1. HfN2Zr3 (space group Cmmm), neutral H interstitial, 24-site supercell: HSE06 average DOS within approximately ±0.4 eV of the Fermi level 0.314 states/eV per atom
2. rutile-type IrO2: LDA average DOS within approximately ±0.4 eV of the Fermi level 0.469 states/eV per atom
3. TaNi2Ga (space group Fm-3m), (110) surface, 8.4 Å film: HSE06 (remark: doubtful: it includes the strain energy of another functional's geometry) surface energy per unit area 2.2 J/m2
4. Ga2La5Ru3 (space group I213), neutral Ru-on-La antisite defect (4-fold site), 40-site supercell: r2SCAN average nearest-neighbor outward relaxation at the defect site -0.389 angstrom, maximum host-atom displacement Δr_max 0.765 angstrom
5. PPt2Te3 (space group P-3m1): MACE-MPA-0 (machine-learned potential) C44 10.40 GPa, ω_max(Γ) of the simulation cell 263.4 cm^-1, ν (Hill average) 0.287, v_L (polycrystal) 2.112 km/s, aggregate shear-wave velocity V_S 1.155 km/s, Debye temperature from elastic constants 130.5 K
6. Ag12Zn3Sn (space group P4/mmm), neutral Ar interstitial, 32-atom cell, from the pure elements: r2SCAN E_form 5.3 eV
7. BiCuO2 (0 1 0) surface (space group C2/m), 9.0 Å thick: r2SCAN surface energy per unit area 0.4 J/m2
8. Ag3C6CdKN6 (space group P312), neutral native Cd interstitial, 34-site supercell: PBE0 (remark: doubtful) theoretical maximum gap around the Fermi energy 2.193 eV
9. AsLa5P4 (1 0 0) surface (space group Immm), 8.5 Å thick: HISS+SOC (remark: doubtful: this k-mesh is coarse for a metal) electron affinity 3.0 eV
10. Ag2Al (1 0 0) surface (space group C2/m), 14.8 Å thick: PBEsol surface energy per unit area 1.2 J/m2
11. MgSeO4 (space group I-4), (100) surface, 13.5 Å film: LDA electron affinity 5.3 eV
12. HfO4Zr (space group I41md), neutral missing O atom (site 1 of 5), 24-site supercell: HSE06 maximum host-atom displacement Δr_max 0.083 angstrom
13. Ta2Mo2C3 (space group C2/m), (001) surface, 5.2 Å film: r2SCAN average nearest-neighbor distance 2.053 angstrom, z_max − z_min of the slab's atomic positions 3.422 angstrom, shortest interatomic distance d_min 1.964 angstrom
14. Co2NiSi3 (11-20) surface (space group P-3m1), 7.8 Å thick: AM05 (remark: doubtful: it includes the strain energy of another functional's geometry) surface energy per unit area 1.3 J/m2
15. Si2N2O (space group Cmc21), W substituting for Si, 1 in 24: r2SCAN (remark: doubtful) theoretical maximum gap around the Fermi energy 2.196 eV
16. BiSb2Te4 (space group R-3m), two-dimensional (2D) nanosheet, 2 layers thick: LDA average DOS within approximately ±0.2 eV of the Fermi level 0.404 states/eV per atom
17. AgAu4Ni (space group P4/mmm): HSEsol theoretical band-gap energy 0.0 eV
18. MgTi2Ir2, (101) film, about 11 Å thick (on the ordered crystal's own axes): PBEsol unit cell dimension a 7.424 angstrom, unit-cell parameter b 7.977 angstrom, average nearest-neighbor distance 2.567 angstrom, thickness between the outermost atoms 9.979 angstrom
19. SrB6 (space group Pm-3m), (110) surface, 11.8 Å film: r2SCAN workfunction 4.9 eV [experiment: SrB6 (Pm-3m): work function 2.67 eV (thermionic emission)]
20. AgInSrZn2 (space group C2), substitutional Li impurity at the Ag site, 1/5 substitution: r2SCAN unit cell dimension a 6.265 angstrom, unit-cell parameter b 11.57 angstrom, lattice parameter c 4.422 angstrom, average nearest-neighbor distance at the 5-coordinate dopant site 2.725 angstrom, ΔV_atom/V_atom -0.033 %
21. AuHf4N2Sn (space group P-6m2): SevenNet-l3i5 (machine-learned potential) (remark: without LO-TO splitting) highest phonon wavenumber at q = 0 (without LO–TO splitting) 438 cm^-1
22. Al3Mn, (100) thin film, with a thickness of about 9 Å: HISS net spin moment 0.7 μB/atom
23. Bi2HfS6Sr (space group R3): PBEsol (remark: doubtful) electron band mass 0.77 m0
24. Pd8AuSn6 (space group R-3), (10-11) surface, 12.4 Å film: PBEsol workfunction 4.5 eV